First-principles data

Task: estimate the DFT (r2SCAN) result for Zr26N27 (space group Fm-3m, No. 225).
Answer: bulk modulus 255 GPa

Task: estimate the r2SCAN+rVV10 result for molybdomenite (lead selenite).
Answer: bulk modulus 56 GPa